DFT results

Fr2K3H5 (C2/m) by r2SCAN+rVV10 → effective electron mass at 2° to the [10−1] direction 0.46 m_0, electron effective mass along b 0.50 m_0, effective electron mass at 21° to the [101] direction 0.53 m_0
Li2BaPH (Cmcm, no. 63) by DFT-r2SCAN → computed band-gap energy 1.6 eV